First-principles data

With r²SCAN, we obtain for K4CdAsP in R3m (on the lattice of K4ZnAsP) a computed E_gap of 1.2 eV.